First-principles data

At the r2SCAN level, the (11-20) surface of CoCu5Al (R3m) (3.8 Å film) shows a mean distance to the nearest neighbour of 2.422 Å, a distance between the film's outermost nuclei of 3.090 Å and a shortest distance between two atoms of 2.110 Å.

At the r2SCAN+rVV10 level, a two-dimensional (2D) nanosheet of PbGe₂Br₆ (C2/m) (1 layer) shows a mean distance to the nearest neighbour of 2.828 Å, a height between the outermost atoms of 3.455 Å, a lattice constant a of 4.096 Å and a lattice constant b of 21.48 Å.

At the HSE06+D3 level, a two-dimensional (2D) nanosheet of InSbSeTe₂ (R-3m) (1 layer) shows a mean distance to the nearest neighbour of 2.912 Å, a height between the outermost atoms of 6.747 Å and a lattice constant a of 4.170 Å.

According to PBEsol, the (010) surface plane of neodymium dioxide (NdO₂) (C2/m) (6.0 Å film) has a mean distance to the nearest neighbour of 2.029 Å, a distance between the film's outermost nuclei of 3.827 Å and a shortest distance between two atoms of 1.454 Å.

According to r2SCAN, the (010) surface plane of TaRuSi (tantalum ruthenium silicide) (P2₁/m) (3.7 Å film) has a mean distance to the nearest neighbour of 2.445 Å, a distance between the film's outermost nuclei of 3.427 Å and a shortest distance between two atoms of 2.411 Å.

According to PBEsol, the (110) surface plane of GdCu intermetallic (Pm-3m) (12.2 Å film) has a mean distance to the nearest neighbour of 2.869 Å, a distance between the film's outermost nuclei of 9.868 Å and a shortest distance between two atoms of 2.801 Å.

According to r2SCAN, the (100) surface plane of MgNi₂Si₂ (magnesium nickel silicide) (I4/mmm) (11.4 Å film) has a mean distance to the nearest neighbour of 2.355 Å, a distance between the film's outermost nuclei of 9.908 Å and a shortest distance between two atoms of 2.213 Å.

At the HSE06 level, the (10-10) surface plane of Pb₂CdSe₃ (lead cadmium selenide) (P-3m1) (3.6 Å film) shows a mean distance to the nearest neighbour of 2.706 Å, a distance between the film's outermost nuclei of 2.446 Å and a shortest distance between two atoms of 2.648 Å.

At the PBEsol level, the (101) surface plane of Sc₃RhCo₂ intermetallic (P4/mmm) (11.8 Å film) shows a mean distance to the nearest neighbour of 2.599 Å, a distance between the film's outermost nuclei of 10.67 Å and a shortest distance between two atoms of 2.439 Å.

At the r2SCAN level, the (010) surface plane of Nb₅Al intermetallic (Cmmm) (6.8 Å film) shows a mean distance to the nearest neighbour of 2.803 Å, a distance between the film's outermost nuclei of 4.543 Å and a shortest distance between two atoms of 2.771 Å.

According to r2SCAN, the (010) surface plane of RbSb (rubidium antimonide) (P2₁/c) (7.2 Å film) has a mean distance to the nearest neighbour of 3.196 Å, a distance between the film's outermost nuclei of 6.036 Å and a shortest distance between two atoms of 2.709 Å.

According to r2SCAN, the (11-20) surface of Zr4GeC2As (P-6m2) (6.7 Å film) has a mean distance to the nearest neighbour of 2.292 Å, a distance between the film's outermost nuclei of 5.783 Å and a shortest distance between two atoms of 2.149 Å.

At the r2SCAN level, the (10-10) surface of La3Au2Ag3 (P-62m) (12.9 Å film) shows a mean distance to the nearest neighbour of 2.928 Å, a distance between the film's outermost nuclei of 11.39 Å and a shortest distance between two atoms of 2.762 Å.

According to r2SCAN, the (110) surface of MgPd5Al4 (P4/mmm) (8.6 Å film) has a mean distance to the nearest neighbour of 2.559 Å, a distance between the film's outermost nuclei of 6.668 Å and a shortest distance between two atoms of 2.439 Å.

At the r2SCAN level, the (010) surface plane of Ti₂VSi₂Ge (Cmmm) (8.6 Å film) shows a mean distance to the nearest neighbour of 2.558 Å, a distance between the film's outermost nuclei of 6.836 Å and a shortest distance between two atoms of 2.498 Å.

At the r2SCAN level, the (11-20) surface of V2CGe (P63/mmc) (4.5 Å film) shows a mean distance to the nearest neighbour of 2.101 Å, a distance between the film's outermost nuclei of 3.331 Å and a shortest distance between two atoms of 1.920 Å.

According to PBEsol, a (001) film of PdNi (about 9 Å thick ({311} on the underlying cubic axes), with Pt for the outermost Pd) has a mean distance to the nearest neighbour of 2.500 Å, a height between the outermost atoms of 7.050 Å and a distance from a replaced site to the nearest atom of the rest of the film of 2.490 Å.

According to HSE06, the (001) surface plane of InRhO₃ perovskite (10.5 Å film) has a mean distance to the nearest neighbour of 2.023 Å, a distance between the film's outermost nuclei of 9.498 Å and a shortest distance between two atoms of 1.917 Å.

According to PBEsol, the (010) surface plane of Bi₃SbTe₂ (C2/c) (20.9 Å film) has a mean distance to the nearest neighbour of 3.056 Å, a distance between the film's outermost nuclei of 18.96 Å and a shortest distance between two atoms of 2.993 Å.

At the r2SCAN level, the (010) surface of TcP3 (Pnma) (4.6 Å film) shows a mean distance to the nearest neighbour of 2.215 Å, a distance between the film's outermost nuclei of 3.528 Å and a shortest distance between two atoms of 2.176 Å.

At the r2SCAN+rVV10 level, a sheet of NiV2F12 (P-1) (1 layer) shows a mean distance to the nearest neighbour of 1.791 Å, a height between the outermost atoms of 6.974 Å, a lattice constant a of 4.787 Å and a lattice constant b of 5.149 Å.

According to r2SCAN, the (001) surface of FeNi2 (Cmcm) (7.0 Å film) has a mean distance to the nearest neighbour of 2.428 Å, a distance between the film's outermost nuclei of 5.323 Å and a shortest distance between two atoms of 2.402 Å.

At the r2SCAN level, the (100) surface of GeSiCSn (Pmm2) (9.0 Å film) shows a mean distance to the nearest neighbour of 2.166 Å, a distance between the film's outermost nuclei of 8.305 Å and a shortest distance between two atoms of 1.855 Å.

According to r2SCAN, the (010) surface plane of Sc₂VC₂ (scandium vanadium carbide) (C2/c) (14.5 Å film) has a mean distance to the nearest neighbour of 2.083 Å, a distance between the film's outermost nuclei of 14.21 Å and a shortest distance between two atoms of 1.938 Å.

According to HSE06, the (11-20) surface of Ca2NCl (P63/mmc) (9.0 Å film) has a mean distance to the nearest neighbour of 2.429 Å, a distance between the film's outermost nuclei of 8.296 Å and a shortest distance between two atoms of 2.217 Å.

At the PBEsol level, the (110) surface plane of Sc₃CoZn₂ intermetallic (P4/mmm) (6.8 Å film) shows a mean distance to the nearest neighbour of 2.700 Å, a distance between the film's outermost nuclei of 4.561 Å and a shortest distance between two atoms of 2.471 Å.

At the PBEsol level, a film, in (110) orientation, of Ni₂AgSi (nickel silver silicide) (about 8 Å thick (on the ordered crystal's own axes), with Zn for the outermost Ag) shows a mean distance to the nearest neighbour of 2.362 Å, a height between the outermost atoms of 5.947 Å and a distance from a replaced site to the nearest atom of the rest of the film of 2.597 Å.

According to r2SCAN, the (001) surface plane of SrNiSi (strontium nickel silicide) (P2₁3) (9.4 Å film) has a mean distance to the nearest neighbour of 2.439 Å, a distance between the film's outermost nuclei of 8.035 Å and a shortest distance between two atoms of 2.171 Å.

At the HSE06 level, the (100) surface plane of NaCd₂InS₄ (sodium cadmium indium sulfide) (I-42m) (12.1 Å film) shows a mean distance to the nearest neighbour of 2.481 Å, a distance between the film's outermost nuclei of 12.02 Å and a shortest distance between two atoms of 2.391 Å.

At the HSE06 level, the (100) surface of InGa3N4 (I-42m) (11.6 Å film) shows a mean distance to the nearest neighbour of 1.901 Å, a distance between the film's outermost nuclei of 10.85 Å and a shortest distance between two atoms of 1.211 Å.

According to r2SCAN, the (10-10) surface plane of Y₃As₂Bi (P-3m1) (14.3 Å film) has a mean distance to the nearest neighbour of 2.837 Å, a distance between the film's outermost nuclei of 13.02 Å and a shortest distance between two atoms of 2.703 Å.

According to PBEsol, the (110) surface plane of MnFeAl₂ intermetallic (Cmcm) (4.1 Å film) has a mean distance to the nearest neighbour of 2.542 Å, a distance between the film's outermost nuclei of 2.669 Å and a shortest distance between two atoms of 2.530 Å.